## AuTi6Zn5 in Cmmm
DFT (r2SCAN) results
magnitude of the Ti spin magnetic moment with spin-orbit coupling: 0.73 Bohr magnetons

## CoK2O10P2W in P41212
r²SCAN+U results
magnitude of the Co spin magnetic moment with spin-orbit coupling: 2.62 Bohr magnetons

## K3Mo2NpO10 in P-1
DFT (r2SCAN) results
magnitude of the Np spin magnetic moment with spin-orbit coupling: 1.45 Bohr magnetons

## La2RuPt3P4 in P-4m2
DFT (r2SCAN) results
magnitude of the Ru spin magnetic moment with spin-orbit coupling: 0.52 Bohr magnetons

## FeSn3 in I41/acd
DFT (r2SCAN) results
magnitude of the Fe spin magnetic moment with spin-orbit coupling: 2.48 Bohr magnetons
net spin magnetic moment including spin–orbit interaction: 2.23 μB per formula unit

## Ac3Os2O10 in C2/m
DFT (r2SCAN) results
magnitude of the Os spin magnetic moment with spin-orbit coupling: 0.50 Bohr magnetons

## S6ScSr2U in P21/c
DFT (r2SCAN) results
magnitude of the U spin magnetic moment with spin-orbit coupling: 1.07 Bohr magnetons

## ScHfGa2 in P4/mmm
DFT (r2SCAN) results
magnitude of the Sc spin magnetic moment with spin-orbit coupling: 0.31 Bohr magnetons
net spin magnetic moment including spin–orbit interaction: 0.37 μB per formula unit

## BaCl8Pb2Tl in Pmmm
r²SCAN+rVV10 results
magnitude of the Tl spin magnetic moment with spin-orbit coupling: 0.27 Bohr magnetons

## FeAuAl2 in P4/mmm
DFT (r2SCAN) results
magnitude of the Fe spin magnetic moment with spin-orbit coupling: 2.25 Bohr magnetons

## BiBr6CuRb in P1
r²SCAN+U+rVV10 results
magnitude of the Cu spin magnetic moment with spin-orbit coupling: 0.49 Bohr magnetons

## CdCl5CoTl in C2/c
r²SCAN+U+rVV10 results
magnitude of the Co spin magnetic moment with spin-orbit coupling: 2.59 Bohr magnetons